With hybrid DFT (HSE06), we obtain for a pair of neighboring Se vacancies in the same atomic plane of a freestanding GaSe monolayer (remark: such sites, shapes and spins missed their lab check) a N_↑ − N_↓ (q = +2) of 0.0 μ_B, a N_↑ − N_↓ (q = +1) of 1 μ_B, a N_↑ − N_↓ (q = 0) of 0.0 μ_B, a N_↑ − N_↓ (q = -1) of 1 μ_B and a N_↑ − N_↓ (q = -2) of 0.0 μ_B.

Calculations on C_i near the SiO2/4H-SiC(1-100) interface (0.1 Å into the amorphous SiO2 from interface 1, bonded to 1 C + 1 O + 1 Si at charge +2, bonded to 1 C + 3 Si at charge -2) with hybrid DFT (HSE06) (remark: one site in one model) yield a net spin magnetic moment in charge state 0 of 0.00 μ_B, a d_min of the C atom (bond to O, q = 0) of 1.212 angstrom and an IAO-based partial atomic charge on C at total charge 0 of 0.06 e.

With hybrid DFT (HSE06), we obtain for missing O atom with H added, near the boundary of amorphous Al2O3 on amorphous InGa3Zn2O8 (1.2 Å into the amorphous Al2O3 from interface 1) (remark: one site in one model) a net spin magnetic moment in charge state +1 of 0.00 μ_B, a d_min of the H atom (bond to Ga, q = +1) of 1.561 angstrom and an IAO-based partial atomic charge on H at total charge +1 of -0.18 e.

Calculations on interstitial H near the a-SiO2/a-InGaZnO4 interface in structure model 2 (5.1 Å into the amorphous InGaZnO4 from interface 2, bonded to 1 O at charge +1, bonded to 1 Ga at charge -1) with hybrid DFT (HSE06) (remark: one site in one model) yield a net spin magnetic moment in charge state +1 of 0.00 μ_B, a d_min of the H atom (bond to O, q = +1) of 1.001 angstrom and an IAO-based partial atomic charge on H at total charge +1 of 0.37 e.

Calculations on an O vacancy with added H near the interface of amorphous Al2O3 on amorphous InGaZnO4 (1.6 Å into the amorphous InGaZnO4 from interface 2) with hybrid DFT (HSE06) (remark: one site in one model) yield a net spin magnetic moment in charge state +1 of 0.00 μ_B, a d_min of the H atom (bond to Zn, q = +1) of 1.637 angstrom and an IAO-based partial atomic charge on H at total charge +1 of -0.47 e.

With hybrid DFT (HSE06), we obtain for an O vacancy next to 2 substitutional N on 2 neighboring O sites, near the interface of amorphous HfO2 on amorphous In2O3 (0.0 Å into the amorphous HfO2 from interface 1) (remark: one site in one model) a net spin magnetic moment in charge state +4 of 0.00 μ_B.

Calculations on an N vacancy in the near-interface region of Si3N4 on polar-face Al0.25Ga0.75N (0.8 Å into the Al0.25Ga0.75N from interface 2, the N face, (000-1), of Al0.25Ga0.75N against Si3N4, at a site bonded to 3 Ga + 1 Si) with hybrid DFT (HSE06) (remark: one site in one model) yield a net spin magnetic moment in charge state +1 of 0.00 μ_B and a shortest interatomic distance across the vacant site, Si-Ga, for charge state q = +1 of 2.84 angstrom.

Calculations on a V_O–N complex near the a-Al2O3/bixbyite In2O3(001) interface (1.9 Å into the amorphous Al2O3 from interface 1) with hybrid DFT (HSE06) (remark: one site in one model) yield a net spin magnetic moment in charge state -1 of 0.00 μ_B, a d_min of the N atom (bond to Al, q = -1) of 1.777 angstrom and an IAO-based partial atomic charge on N at total charge -1 of -1.17 e.

With hybrid DFT (HSE06), we obtain for a-Al2O3/a-In3GaZn2O8 interface with a nearby oxygen vacancy (3.2 Å into the amorphous Al2O3 from interface 2, at a site bonded to 3 Al) (remark: one site in one model) a net spin magnetic moment in charge state +2 of 0.00 μ_B and a shortest Al···Al separation across the vacancy, charge state +2 of 3.03 angstrom.

With hybrid DFT (HSE06), we obtain for H interstitial near the Si(001) interface with Si4O5N2 (0.9 Å into the Si from interface 1, bonded to 1 N at charge +1, bonded to 1 Si at charge -1) (remark: one site in one model) a net spin magnetic moment in charge state -1 of 0.00 μ_B, a d_min of the H atom (bond to Si, q = -1) of 1.518 angstrom and an IAO-based partial atomic charge on H at total charge -1 of -0.19 e.

Calculations on O vacancy close to the Al0.25Ga0.75N(0001)/Al2O3 interface (4.7 Å into the amorphous Al2O3 from interface 2, the N face, (000-1), of Al0.25Ga0.75N against Al2O3, at a site bonded to 3 Al) with hybrid DFT (HSE06) (remark: one site in one model) yield a net spin magnetic moment in charge state +1 of 1 μ_B, a shortest Al···Al separation across the vacancy, charge state +1 of 3.18 angstrom and a Hirshfeld spin moment of the Al atom carrying the most spin, charge state +1 of 0.28 μ_B.

With hybrid DFT (HSE06), we obtain for Cl_S point defect in suspended monolayer 2H-MoS2 (remark: the spin is unsure; such sites, shapes and spins missed their lab check) a N_↑ − N_↓ (q = -1) of 2 μ_B.